Simulation summary

PBE predicts that orthorhombic Sm3Co6Sn5 (Immm, No. 71) has a cell length a of 4.318 Å, a lattice constant b of 9.844 Å and a c lattice constant of 12.49 Å.